Calculated properties

## Ca3SbBO3 (P63/mmc), temperature: 300, mass of: Sb, mass: 74.9
Boltzmann equation in r²SCAN, with Sb's mass set to 74.9 results
coherence fraction κ_C/(κ_P + κ_C) at room temperature from r2SCAN BTE calculations with one element's mass modified: 10.17 %
four-phonon scattering fraction for heat-carrying modes at room temperature from the Boltzmann transport equation with r2SCAN and an altered atomic mass for one element: 16.2 %
phonon mean free path at 50% cumulative lattice thermal conductivity at room temperature (BTE, r2SCAN, one element's mass changed): 17.5 nm
a-axis lattice thermal conductivity κ_lat at room temperature with mass substitution on one element (r2SCAN, phonon BTE): 2.62 W/m-K
b-axis lattice thermal conductivity at room temperature (BTE, r2SCAN) with the atomic mass of one element changed: 2.62 W/m-K
phonon thermal conductivity in the c direction at room temperature from the BTE with r2SCAN force constants and one element assigned a different mass: 2.91 W/m-K

## tetragonal Ni7Al intermetallic (I4/mmm, #139)
DFT (r2SCAN) results
formation energy from the elements: -0.20 eV/atom

## orthorhombic Pd2SnBi intermetallic (Pmmn, #59), (011) facet
r²SCAN+rVV10 results
E_surf: 1.08 J/m^2

## ScTiO (P4/nmm), gap: HSE06, wavelength: 365, period: 100, width: 30, height: 150
Meep, on PBEsol results
wire grid polarizer contrast ratio at 365 nm: 22.6 dB
WGP transmission T (λ = 365 nm): 65 %